First-principles data

Q: What does PBEsol give for Ca replacing Ti (Ca_{Ti}) (site 2 of 2) in gamma-trititanium pentaoxide (1 in 12)?
A: The density of states within about 0.4 eV of the Fermi energy is 0.634 states/eV per atom.